DFT results

RPBE//rev-vdW-DF2 gives Ru(acac)2(CO)₂* ⟶ Ru(acac)2(CO)* + CO* over Ru(101̄5) at a precoverage of 5.9 O nm⁻² (1.69 nm² cell, acac: acetylacetonate) (remark: the layer rearranges into a higher form than its reference, and a lower one may exist; the search may have missed a lower arrangement of the layer; the reactant is unbound in this method, so this means little; the top lies below the separated reactants or products) a transition-state energy relative to the adsorbed reactant of -0.01 eV.